First-principles data

hybrid DFT (HSE06) gives N on the O site in monoclinic hafnium(IV) oxide (P2_1/c) (O site with Hf coordination number 3 and average bond distance 2.08 Å, supercell moment 1 μB for charge +6, 0 μB for charge +5, metastable atomic arrangement for charge +5) (remark: it has rearranged away from the named sites; an unsure charge correction; the host also self-traps holes; such barriers missed their lab check, and real ones can be far lower) a classical hole capture barrier at charge +5 from the configuration coordinate diagram of 0.27 eV.

DD-r²SCAN predicts that a vacancy of N next to a vacancy of Si in β-Si3N4 (P63/m) (on the N site with 3 Si neighbours at a mean 1.74 Å, net spin 1 μB at charge 0 and 0 μB at charge -1, in a metastable form at charge 0) (remark: from an extrapolated curve; such barriers missed their lab check, and real ones can be far lower) has a classical hole capture barrier at charge -1 from the configuration coordinate diagram of 0.28 eV.

HISS predicts that substitutional Mo in diamond cubic elemental silicon (total magnetic moment 2 μB for q = 0 and 1 μB for q = -1) (remark: one charge would lose its carrier to a band; such barriers missed their lab check, and real ones can be far lower) has a classical activation energy for electron capture at charge 0, from the CC diagram of 0.03 eV and an electron capture barrier from Marcus theory (initial charge state 0) of 0.03 eV.

DD-r²SCAN gives As on N's site next to interstitial H in wurtzite GaN (P63mc) (net spin 1 μB at charge 0 and 0 μB at charge -1, in a metastable form at charge 0) (remark: one charge is never the lowest (negative U); such barriers missed their lab check, and real ones can be far lower) a classical activation energy for electron capture at charge 0, from the CC diagram of 0.14 eV and an electron capture barrier from Marcus theory (initial charge state 0) of 0.36 eV.

DFT (r2SCAN) gives Si on the Zr site in m-zirconium(IV) oxide (M_tot = 1 μ_B at q = +1, M_tot = 0 μ_B at q = 0, metastable state at q = +1) (remark: such barriers missed their lab check, and real ones can be far lower) a classical activation energy for electron capture at charge +1, from the CC diagram of 1.13 eV.

DD-r²SCAN gives Rh on the Si site in 4H-carborundum (at the h site of Si, total magnetic moment 1 μ_B for q = 0 and 2 μ_B for q = -1) (remark: from an extrapolated curve; such barriers missed their lab check, and real ones can be far lower) a classical activation energy for electron capture at charge 0, from the CC diagram of 0.61 eV.